Simulation summary

Formula; Space group; Case; Method; Remark; Result
4H-SiC; -; defect pair of arsenic incorporated on the silicon sublattice and a silicon-site vacancy, on the quasi-cubic site of Si and the quasi-cubic site of Si, net spin 2 μB at charge -1 and 1 μB at charge -2; hybrid DFT (HSE06); "the spin is unsure; such energies were too low in their lab check"; "vertical emission energy if radiative (electron capture at charge -1) 0.49 eV; vertical photoionization energy (electron release from charge -2) 1.17 eV; vertical emission energy if radiative (hole capture at charge -2) 1.97 eV; vertical photoionization energy (hole release from charge -1) 2.65 eV"
β-Si3N4; -; defect pair of boron incorporated on the silicon sublattice and a silicon-on-nitrogen antisite defect, on the N site with 3 Si neighbours at a mean 1.73 Å, net spin 1 μB at charge +1 and 0 μB at charge 0; HISS; "the same atoms are lower as another defect; such values missed their lab check"; "vertical emission energy if radiative (electron capture at charge +1) 3.29 eV; vertical photoionization energy (electron release from charge 0) 5.55 eV; vertical emission energy if radiative (hole capture at charge 0) 1.07 eV; vertical photoionization energy (hole release from charge +1) 3.34 eV"
monoclinic HfO2; -; defect pair of titanium incorporated on the hafnium sublattice and nitrogen in an interstitial position, net spin 1 μB at charge -2 and 0 μB at charge -3, in a metastable form at charge -2; hybrid DFT (HSE06); "one charge is never the lowest (negative U); the same atoms are lower as another defect; the host also self-traps holes; such energies were too low in their lab check"; "vertical emission energy if radiative (hole capture at charge -3) 1.02 eV; vertical photoionization energy (hole release from charge -2) 4.48 eV"
Se1 Zn1; -; iron incorporated on the zinc sublattice, net spin 5 μB at charge +1 and 4 μB at charge 0; DD-r²SCAN; such values missed their lab check; "vertical emission energy if radiative (electron capture at charge +1) 1.96 eV; vertical photoionization energy (electron release from charge 0) 2.48 eV; vertical emission energy if radiative (hole capture at charge 0) 0.33 eV; vertical photoionization energy (hole release from charge +1) 0.85 eV"
α-quartz SiO2; -; defect pair of aluminum incorporated on the silicon sublattice and fluorine in an interstitial position, net spin 0 μB at charge 0 and 1 μB at charge -1; hybrid DFT (HSE06); "the same atoms are lower as another defect; a lower electronic state was found; such energies were too low in their lab check"; "vertical emission energy if radiative (electron capture at charge 0) 0.55 eV; vertical photoionization energy (hole release from charge 0) 7.27 eV"
monoclinic ZrO2; -; zinc incorporated on the zirconium sublattice, net spin 1 μB at charge -1 and 0 μB at charge -2; HISS; "one charge is never the lowest (negative U); the host also self-traps holes; such values missed their lab check"; "vertical emission energy if radiative (hole capture at charge -2) 0.24 eV; vertical photoionization energy (hole release from charge -1) 3.21 eV"
C; Fd-3m; Li on C's site, net spin 2 μB at charge -1 and 1 μB at charge -2; DD-r²SCAN; such values missed their lab check; "vertical emission energy if radiative (electron capture at charge -1) 1.97 eV; vertical photoionization energy (electron release from charge -2) 2.32 eV; vertical emission energy if radiative (hole capture at charge -2) 3.27 eV; vertical photoionization energy (hole release from charge -1) 3.62 eV"
monoclinic Ga2O3; -; defect pair of hafnium incorporated on the gallium sublattice and a gallium-site vacancy, on the Ga site with 4 O neighbours at a mean 1.84 Å and the Ga site with 4 O neighbours at a mean 1.84 Å, net spin 1 μB at charge -1 and 0 μB at charge -2, in a metastable form at charge -2; DD-r²SCAN; "it has rearranged away from the named sites; one charge is never the lowest (negative U); the host also self-traps holes; such values missed their lab check"; "vertical emission energy if radiative (hole capture at charge -2) 1.69 eV; vertical photoionization energy (hole release from charge -1) 4.45 eV"
rutile TiO2; -; mercury incorporated on the titanium sublattice, net spin 0 μB at charge 0 and 1 μB at charge -1, in a metastable form at charge -1; DFT (r2SCAN); "one charge is never the lowest (negative U); one charge would lose its carrier to a band; depends on the cell's size; the host also self-traps holes; such energies were too low in their lab check"; vertical emission energy if radiative (hole capture at charge -1) 2.01 eV
Hf1 O4 Zr1; Pc; strontium incorporated on the hafnium sublattice, net spin 1 μB at charge -1 and 0 μB at charge -2; DD-r²SCAN; "one charge is never the lowest (negative U); such values missed their lab check"; vertical emission energy if radiative (electron capture at charge -1) 3.24 eV
wurtzite GaN; P63mc; In on Ga's site next to interstitial H, net spin 1 μB at charge 0 and 0 μB at charge -1, in a metastable form at charge 0; hybrid DFT (HSE06); "one charge is never the lowest (negative U); the pair isn't bound at some charges; such energies were too low in their lab check"; "vertical emission energy if radiative (electron capture at charge 0) 0.33 eV; vertical photoionization energy (electron release from charge -1) 2.06 eV; vertical emission energy if radiative (hole capture at charge -1) 1.15 eV; vertical photoionization energy (hole release from charge 0) 2.89 eV"
zircon (ZrSiO4); -; silicon-site vacancy, net spin 1 μB at charge -1 and 0 μB at charge -2, in a metastable form at charge -2; hybrid DFT (HSE06); "one charge is never the lowest (negative U); such energies were too low in their lab check"; "vertical emission energy if radiative (electron capture at charge -1) 0.97 eV; vertical photoionization energy (electron release from charge -2) 4.87 eV; vertical emission energy if radiative (hole capture at charge -2) 1.59 eV; vertical photoionization energy (hole release from charge -1) 5.49 eV"
cubic Y2O3; Ia-3; silicon incorporated on the yttrium sublattice, on the Y site with 6 O neighbours at a mean 2.28 Å, net spin 0 μB at charge +1 and 1 μB at charge 0; DD-r²SCAN; "one charge is never the lowest (negative U); the host also self-traps holes; such values missed their lab check"; "vertical emission energy if radiative (hole capture at charge 0) 4.43 eV; vertical photoionization energy (hole release from charge +1) 6.74 eV"
Al1 N1; -; lithium incorporated on the aluminum sublattice, net spin 3 μB at charge +1 and 2 μB at charge 0, in a metastable form at charge 0; hybrid DFT (HSE06); "the spin is unsure; such energies were too low in their lab check"; "vertical emission energy if radiative (electron capture at charge +1) 4.36 eV; vertical photoionization energy (hole release from charge +1) 1.23 eV"
bixbyite In2O3; -; gold incorporated on the indium sublattice, on the In site with 6 O neighbours at a mean 2.18 Å, net spin 1 μB at charge +1 and 0 μB at charge 0, in a metastable form at charge 0; DD-r²SCAN; "one charge is never the lowest (negative U); the host also self-traps holes; such values missed their lab check"; "vertical emission energy if radiative (hole capture at charge 0) 0.87 eV; vertical photoionization energy (hole release from charge +1) 3.29 eV"
Si; -; defect pair of substitutional zinc and fluorine in an interstitial position, net spin 2 μB at charge +1 and 1 μB at charge 0; hybrid DFT (HSE06); "the spin is unsure; such energies were too low in their lab check"; "vertical emission energy if radiative (electron capture at charge +1) 0.90 eV; vertical photoionization energy (hole release from charge +1) 0.24 eV"
Ga1 P1; -; osmium incorporated on the gallium sublattice, net spin 0 μB at charge +1 and 1 μB at charge 0; HISS; such values missed their lab check; "vertical emission energy if radiative (electron capture at charge +1) 1.24 eV; vertical photoionization energy (electron release from charge 0) 1.67 eV; vertical emission energy if radiative (hole capture at charge 0) 0.87 eV; vertical photoionization energy (hole release from charge +1) 1.30 eV"
corundum (Al2O3); -; defect pair of carbon incorporated on the aluminum sublattice and an oxygen-site vacancy, net spin 2 μB at charge -1 and 1 μB at charge -2; DD-r²SCAN; "the same atoms are lower as another defect; it has rearranged away from the named sites; such values missed their lab check"; "vertical emission energy if radiative (electron capture at charge -1) 2.44 eV; vertical photoionization energy (electron release from charge -2) 6.26 eV; vertical emission energy if radiative (hole capture at charge -2) 3.89 eV; vertical photoionization energy (hole release from charge -1) 7.71 eV"
h-BN; -; boron-site vacancy, net spin 2 μB at charge -1 and 1 μB at charge -2; DD-r²SCAN; such values missed their lab check; "vertical emission energy if radiative (electron capture at charge -1) 1.22 eV; vertical photoionization energy (electron release from charge -2) 3.53 eV; vertical emission energy if radiative (hole capture at charge -2) 3.20 eV; vertical photoionization energy (hole release from charge -1) 5.51 eV"
hexagonal La2O3; -; nickel incorporated on the lanthanum sublattice, net spin 6 μB at charge +3 and 5 μB at charge +2; DD-r²SCAN; "the same atoms are lower as another defect; the spin is unsure; such values missed their lab check"; vertical emission energy if radiative (electron capture at charge +3) 3.89 eV
rhombohedral LaAlO3; -; lanthanum-site vacancy, net spin 3 μB at charge 0 and 2 μB at charge -1; DD-r²SCAN; "the spin is unsure; such values missed their lab check"; "vertical emission energy if radiative (electron capture at charge 0) 3.82 eV; vertical photoionization energy (hole release from charge 0) 2.42 eV"
zinc-blende SiGe; -; defect pair of a silicon-site vacancy and hydrogen in an interstitial position, an ordered alloy, net spin 0 μB at charge +1 and 1 μB at charge 0; HISS; such values missed their lab check; "vertical emission energy if radiative (electron capture at charge +1) 1.06 eV; vertical photoionization energy (electron release from charge 0) 1.28 eV; vertical emission energy if radiative (hole capture at charge 0) 0.07 eV; vertical photoionization energy (hole release from charge +1) 0.29 eV"